Simulation summary

Crystal & Functional & Remark & Result \\
\hline
Hg0.625Cd0.375Te/MgTe on CdTe(110) & HSE06 + SOC & - & barrier height for electrons going from Hg0.625Cd0.375Te to MgTe 1.710 eV; barrier height for holes going from Hg0.625Cd0.375Te to MgTe 0.971 eV; computed bandgap of Hg0.625Cd0.375Te 0.210 eV; computed bandgap of MgTe 2.891 eV \\
interface of GaAs with Al0.1875Ga0.8125As0.75P0.25, pseudomorphic on GaAs(001) & HSE06 + SOC & - & barrier height for electrons going from GaAs to Al0.1875Ga0.8125As0.75P0.25 0.249 eV; barrier height for holes going from GaAs to Al0.1875Ga0.8125As0.75P0.25 0.179 eV; computed bandgap of GaAs 1.304 eV; computed bandgap of Al0.1875Ga0.8125As0.75P0.25 1.731 eV \\
interface of KTaO3 with LaLu0.25Al0.75O3, pseudomorphic on SrTiO3(001) & a dielectric-dependent hybrid + SOC & this method failed a lab check: barrier for electrons & barrier height for electrons going from KTaO3 to LaLu0.25Al0.75O3 2.632 eV \\
interface of Cd0.625Zn0.375Se with Cd0.5Zn0.5Se, pseudomorphic on InP(110) & HSE06 + SOC & - & barrier height for electrons going from Cd0.625Zn0.375Se to Cd0.5Zn0.5Se 0.050 eV; barrier height for holes going from Cd0.625Zn0.375Se to Cd0.5Zn0.5Se 0.066 eV; computed bandgap of Cd0.625Zn0.375Se 1.631 eV; computed bandgap of Cd0.5Zn0.5Se 1.748 eV \\
interface of GaSb with Ga0.5Al0.5Sb, pseudomorphic on InAs(001) & HSE06 + SOC & - & barrier height for electrons going from GaSb to Ga0.5Al0.5Sb 0.346 eV; barrier height for holes going from GaSb to Ga0.5Al0.5Sb 0.221 eV; computed bandgap of GaSb 0.610 eV; computed bandgap of Ga0.5Al0.5Sb 1.177 eV \\
AlN/Al0.6875Ga0.3125N on AlN(0001) & HSE06 + SOC & - & barrier height for electrons going from AlN to Al0.6875Ga0.3125N -0.562 eV; computed bandgap of AlN 5.636 eV; computed bandgap of Al0.6875Ga0.3125N 4.797 eV \\
GaAs/Al0.3125Ga0.6875As0.875Sb0.125 on GaAs(110) & HSE06 + SOC & - & barrier height for electrons going from GaAs to Al0.3125Ga0.6875As0.875Sb0.125 0.246 eV; barrier height for holes going from GaAs to Al0.3125Ga0.6875As0.875Sb0.125 -0.065 eV; computed bandgap of GaAs 1.304 eV; computed bandgap of Al0.3125Ga0.6875As0.875Sb0.125 1.485 eV \\
interface of Al0.6875Ga0.3125As0.75P0.25 with GaAs, pseudomorphic on GaAs(001) & HSE06 + SOC & - & barrier height for electrons going from Al0.6875Ga0.3125As0.75P0.25 to GaAs -0.133 eV; barrier height for holes going from Al0.6875Ga0.3125As0.75P0.25 to GaAs -0.476 eV; computed bandgap of Al0.6875Ga0.3125As0.75P0.25 1.913 eV; computed bandgap of GaAs 1.304 eV \\
interface of GaAs with Ga0.1875Al0.8125As, pseudomorphic on Ga0.1875Al0.8125As(001) & HSE06 + SOC & - & barrier height for electrons going from GaAs to Ga0.1875Al0.8125As 0.217 eV; barrier height for holes going from GaAs to Ga0.1875Al0.8125As 0.489 eV; computed bandgap of GaAs 1.276 eV; computed bandgap of Ga0.1875Al0.8125As 1.983 eV \\
interface of In0.5625Al0.25Ga0.1875As with InSb0.125P0.875, pseudomorphic on InP(001) & HSE06 + SOC & - & barrier height for electrons going from In0.5625Al0.25Ga0.1875As to InSb0.125P0.875 -0.023 eV; barrier height for holes going from In0.5625Al0.25Ga0.1875As to InSb0.125P0.875 -0.034 eV; computed bandgap of In0.5625Al0.25Ga0.1875As 0.981 eV; computed bandgap of InSb0.125P0.875 0.925 eV \\
interface of GaP with Al0.9375Ga0.0625As0.0625P0.9375, pseudomorphic on GaP(001) & HSE06 + SOC & - & barrier height for electrons going from GaP to Al0.9375Ga0.0625As0.0625P0.9375 -0.573 eV; barrier height for holes going from GaP to Al0.9375Ga0.0625As0.0625P0.9375 0.497 eV; computed bandgap of GaP 2.218 eV; computed bandgap of Al0.9375Ga0.0625As0.0625P0.9375 2.142 eV \\
interface of InP0.625As0.375 with In0.875Al0.0625Ga0.0625P, pseudomorphic on InP(001) & HSE06 + SOC & - & barrier height for electrons going from InP0.625As0.375 to In0.875Al0.0625Ga0.0625P 0.259 eV; barrier height for holes going from InP0.625As0.375 to In0.875Al0.0625Ga0.0625P 0.241 eV; computed bandgap of InP0.625As0.375 0.956 eV; computed bandgap of In0.875Al0.0625Ga0.0625P 1.456 eV \\
interface of In0.0625Ga0.9375P0.125Sb0.875 with GaSb, pseudomorphic on GaSb(110) & HSE06 + SOC & - & barrier height for electrons going from In0.0625Ga0.9375P0.125Sb0.875 to GaSb 0.202 eV; barrier height for holes going from In0.0625Ga0.9375P0.125Sb0.875 to GaSb -0.020 eV; computed bandgap of In0.0625Ga0.9375P0.125Sb0.875 0.411 eV; computed bandgap of GaSb 0.593 eV \\
interface of InAs with Mg0.625Cd0.375Se, pseudomorphic on GaAs0.1875Sb0.8125(110) & HSE06 + SOC & this method failed a lab check: barrier for electrons & barrier height for electrons going from InAs to Mg0.625Cd0.375Se 0.781 eV \\
AlAs0.6875P0.3125/GaAs on GaAs(110) & HSE06 + SOC & - & barrier height for electrons going from AlAs0.6875P0.3125 to GaAs 0.007 eV; barrier height for holes going from AlAs0.6875P0.3125 to GaAs -0.685 eV; computed bandgap of AlAs0.6875P0.3125 1.983 eV; computed bandgap of GaAs 1.304 eV \\
interface of Ag0.5K0.5TaO3 with LaSc0.25Ga0.75O3, pseudomorphic on LaSc0.25Ga0.75O3(001) & a dielectric-dependent hybrid + SOC & this method failed a lab check: barrier for electrons & barrier height for electrons going from Ag0.5K0.5TaO3 to LaSc0.25Ga0.75O3 2.610 eV \\
AlAs/Si0.125Ge0.875 on GaAs(110) & HSE06 + SOC & this method failed a lab check: barrier for electrons & barrier height for electrons going from AlAs to Si0.125Ge0.875 -0.022 eV \\
interface of InSb0.125As0.875 with In0.1875Ga0.8125As0.25Sb0.75, pseudomorphic on GaSb(001) & HSE06 + SOC & - & barrier height for electrons going from InSb0.125As0.875 to In0.1875Ga0.8125As0.25Sb0.75 0.531 eV; barrier height for holes going from InSb0.125As0.875 to In0.1875Ga0.8125As0.25Sb0.75 -0.353 eV; computed bandgap of InSb0.125As0.875 0.135 eV; computed bandgap of In0.1875Ga0.8125As0.25Sb0.75 0.313 eV \\
interface of Ga0.6875Al0.3125As with AlP0.125As0.875, pseudomorphic on GaAs(001) & HSE06 + SOC & - & barrier height for electrons going from Ga0.6875Al0.3125As to AlP0.125As0.875 -0.201 eV; barrier height for holes going from Ga0.6875Al0.3125As to AlP0.125As0.875 0.457 eV; computed bandgap of Ga0.6875Al0.3125As 1.718 eV; computed bandgap of AlP0.125As0.875 1.974 eV \\
interface of Hg0.5625Zn0.125Mg0.3125Se0.625Te0.375 with Hg0.6875Zn0.3125S0.0625Se0.5625Te0.375, pseudomorphic on GaSb(001) & HSE06 + SOC & - & barrier height for electrons going from Hg0.5625Zn0.125Mg0.3125Se0.625Te0.375 to Hg0.6875Zn0.3125S0.0625Se0.5625Te0.375 -0.344 eV; barrier height for holes going from Hg0.5625Zn0.125Mg0.3125Se0.625Te0.375 to Hg0.6875Zn0.3125S0.0625Se0.5625Te0.375 -0.257 eV; computed bandgap of Hg0.5625Zn0.125Mg0.3125Se0.625Te0.375 0.804 eV; computed bandgap of Hg0.6875Zn0.3125S0.0625Se0.5625Te0.375 0.203 eV \\
interface of Ga0.8125In0.1875As with InP0.3125As0.6875, pseudomorphic on InP(001) & HSE06 + SOC & - & barrier height for electrons going from Ga0.8125In0.1875As to InP0.3125As0.6875 -0.108 eV; barrier height for holes going from Ga0.8125In0.1875As to InP0.3125As0.6875 0.112 eV; computed bandgap of Ga0.8125In0.1875As 0.626 eV; computed bandgap of InP0.3125As0.6875 0.631 eV \\
interface of Ga0.9375In0.0625As with In0.4375Ga0.5625As0.25P0.75, pseudomorphic on AlAs0.9375Sb0.0625(110) & HSE06 + SOC & - & barrier height for electrons going from Ga0.9375In0.0625As to In0.4375Ga0.5625As0.25P0.75 0.150 eV; barrier height for holes going from Ga0.9375In0.0625As to In0.4375Ga0.5625As0.25P0.75 0.329 eV; computed bandgap of Ga0.9375In0.0625As 1.118 eV; computed bandgap of In0.4375Ga0.5625As0.25P0.75 1.596 eV \\
interface of Ge with Ge0.625Si0.375, pseudomorphic on Ge0.625Si0.375(001) & HSE06 + SOC & - & barrier height for electrons going from Ge to Ge0.625Si0.375 -0.145 eV; barrier height for holes going from Ge to Ge0.625Si0.375 0.388 eV; computed bandgap of Ge 0.695 eV; computed bandgap of Ge0.625Si0.375 0.938 eV \\
Si0.28125Ge0.65625Sn0.0625/Ge0.90625Sn0.09375 on Ge(001) & HSE06 + SOC & - & barrier height for electrons going from Si0.28125Ge0.65625Sn0.0625 to Ge0.90625Sn0.09375 -0.038 eV; barrier height for holes going from Si0.28125Ge0.65625Sn0.0625 to Ge0.90625Sn0.09375 -0.338 eV; computed bandgap of Si0.28125Ge0.65625Sn0.0625 0.835 eV; computed bandgap of Ge0.90625Sn0.09375 0.459 eV \\